Simulation summary

alpha-quartz SiO2, vacancy-vacancy pair (V_{O}–V_{Si}), spin magnetic moments of 0 and 1 μB in charge states +2 and +1, respectively, metastable in charge state +2 / hybrid DFT (HSE06) (remark: a lower electronic state was found; it has rearranged away from the named sites; one charge is never the lowest (negative U); an unsure charge correction; such energies were too low in their lab check) / photon energy of vertical emission on electron capture at charge +2, if radiative: 2.63 eV / optical ionization energy (vertical) for hole detrapping from charge +2: 5.19 eV